r2SCAN on HSE06 geometries gives N on O's site next to Sn on Hf's site in monoclinic HfO2 [P21/c] (charge 0, spin 1/2, on the O site with 3 Hf at a mean 2.08 Å, about C1 symmetry, nucleus: Hf with 6 O at 2.04 to 2.25 Å and 1 N at 2.19 Å, 2.19 Å from the atom with the most spin) (remark: this charge is never the stable one) an atomic spin population (Voronoi partitioning) of -0.010 electrons.
PBEsol on HSE06 geometries predicts that Ti incorporated on the Ga sublattice (TiGa) in zinc-blende gallium phosphide (charge 0, spin 1/2, about D2 symmetry, nucleus: Ga with 4 P at 2.36 Å, 3.87 Å from the atom with the most spin, mean of 4 alike) (remark: another electronic state than HSE06's) has an atomic spin population (Voronoi partitioning) of 0.000 electrons.
PBEsol on HSE06 geometries predicts that Rh on Sn's site in rutile SnO2 [P42/mnm] (charge +1, spin 1, about D2h symmetry, nucleus: Sn with 6 O at 2.05 to 2.13 Å, 3.73 Å from the atom with the most spin, mean of 4 alike) has an atomic spin population (Voronoi partitioning) of -0.001 electrons.
r2SCAN on HSE06 geometries gives a Cu–vacancy defect pair (CuZn–VO) in B4 zinc oxide (charge 0, spin 1/2, about Cs symmetry, nucleus: Cu with 3 O at 1.91 to 1.95 Å, part of the defect and with the most spin) (remark: this charge is never the stable one) an atomic spin population (Voronoi partitioning) of 0.623 electrons.
r2SCAN on HSE06 geometries gives Be on C's site next to Si on C's site in C [Fd-3m] (charge -1, spin 1/2, about C3v symmetry, nucleus: C with 4 C at 1.54 to 1.56 Å, 4.23 Å from the atom with the most spin, mean of 3 alike) an atomic spin population (Voronoi partitioning) of 0.004 electrons.
r2SCAN on HSE06 geometries predicts that a Ge–F defect pair (Ge_{Zr}–F_{i}) in monoclinic zirconia (charge 0, spin 1/2, about C1 symmetry, nucleus: Zr with 7 O at 2.08 to 2.36 Å and 1 F at 2.15 Å, 2.21 Å from the atom with the most spin) (remark: a lower, rearranged state exists) has an atomic spin population (Voronoi partitioning) of -0.013 electrons.
r2SCAN on HSE06 geometries predicts that Mg incorporated on the Si sublattice (MgSi) in beta-silicon carbide (3C polytype, charge -1, spin 1/2, about C3v symmetry, nucleus: Si with 4 C at 1.86 to 1.89 Å, 1.86 Å from the atom with the most spin, mean of 3 alike) has an atomic spin population (Voronoi partitioning) of 0.001 electrons.
HSE06 hybrid DFT gives B on Si's site next to Si on Hf's site in HfSiO4 [I41/amd] (charge 0, spin 1/2, about C1 symmetry, nucleus: Si with 5 O at 1.68 to 1.86 Å, part of the defect, 1.68 Å from the atom with the most spin) (remark: a lower, rearranged state exists) an atomic spin population (Voronoi partitioning) of -0.006 electrons, an atomic s spin population ρ_s (PAW sphere) of -0.004 electrons, a p contribution to the site's PAW-sphere spin magnetisation of -0.006 electrons and a d-projected spin magnetization within the atom's PAW sphere of 0.002 electrons.
PBEsol on HSE06 geometries predicts that a F–Mn defect pair (FN–MnGa) in wurtzite gallium nitride [#186] (charge +2, spin 2, about Cs symmetry, nucleus: F with 3 Ga at 2.17 to 2.22 Å and 1 Mn at 2.29 Å, part of the defect, 2.29 Å from the atom with the most spin) has an atomic spin population (Voronoi partitioning) of 0.069 electrons.
DD-PBE0 on HSE06 geometries predicts that a Ge–Mg defect pair (GeSi–MgSi) in beta-silicon nitride (charge -1, spin 1/2, about Cs symmetry, nucleus: Si with 4 N at 1.72 to 1.74 Å, 3.41 Å from the atom with the most spin, mean of 2 alike) has an atomic spin population (Voronoi partitioning) of 0.000 electrons.
HSE06 hybrid DFT gives Hf on Si's site next to interstitial Cu in α-quartz SiO2 [P3221] (charge 0, spin 1/2, about C1 symmetry, nucleus: Hf with 4 O at 1.93 to 1.98 Å and 1 Cu at 2.61 Å, part of the defect, 2.61 Å from the atom with the most spin) (remark: this charge is never the stable one) an atomic spin population (Voronoi partitioning) of 0.195 electrons, an atomic s spin population ρ_s (PAW sphere) of 0.007 electrons, a p contribution to the site's PAW-sphere spin magnetisation of 0.007 electrons and a d-projected spin magnetization within the atom's PAW sphere of 0.119 electrons.
r2SCAN on HSE06 geometries predicts that Cu on Ge's site in diamond-cubic Ge [Fd-3m] (at the measured lattice, charge 0, spin 1/2, about Cs symmetry, nucleus: Ge with 4 Ge at 2.44 to 2.45 Å, 3.96 Å from the atom with the most spin, mean of 2 alike) (remark: probably depends on the cell's size; sensitive to the k-mesh) has an atomic spin population (Voronoi partitioning) of 0.016 electrons.
PBEsol on HSE06 geometries predicts that a B–F defect pair (B_{Si}–F_{i}) in zinc-blende SiGe (an ordered alloy, charge -1, spin 1/2, about C3v symmetry, nucleus: Ge with 1 F at 2.20 Å and 3 Si at 2.36 Å, with the most spin) (remark: this charge is never the stable one; probably depends on the cell's size) has an atomic spin population (Voronoi partitioning) of 0.201 electrons.
PBEsol on HSE06 geometries predicts that Au on Si's site next to interstitial Mn in diamond cubic Si [Fd-3m] (charge 0, spin 2, about Cs symmetry, nucleus: Mn with 9 Si at 2.50 to 2.77 Å and 1 Au at 2.54 Å, part of the defect and with the most spin) (remark: sensitive to the k-mesh) has an atomic spin population (Voronoi partitioning) of 3.093 electrons.
PBEsol on HSE06 geometries gives a N–S defect pair (NAs–SAs) in zinc-blende gallium arsenide (charge 0, spin 1/2, about Cs symmetry, nucleus: Ga with 4 As at 2.45 to 2.47 Å, 7.57 Å from the atom with the most spin) (remark: this charge is never the stable one; probably depends on the cell's size) an atomic spin population (Voronoi partitioning) of 0.013 electrons.
PBEsol on HSE06 geometries gives Ca on Y's site next to Hf on Y's site in cubic Y2O3 [Ia-3] (charge +1, spin 1/2, on the Y site with 6 O at a mean 2.28 Å and the Y site with 6 O at a mean 2.28 Å, about C1 symmetry, nucleus: Hf with 6 O at 2.06 to 2.21 Å, part of the defect, 5.6 Å from the atom with the most spin) an atomic spin population (Voronoi partitioning) of 0.000 electrons.